HfSnO4 [C2/m, no. 12], (100) surface, 10.5 Å thick film
functional: PBE
E_vac − E_CBM: 4.33 eV